Task: estimate the isotropic Eliashberg theory in r2SCAN result for orthorhombic Zr3GeN (Cmcm, No. 63).
Answer: isotropic Eliashberg T_c 0.2 K

Task: estimate the isotropic Eliashberg theory in r2SCAN result for Ti3CAs (Cmcm).
Answer: isotropic Eliashberg T_c 0.0 K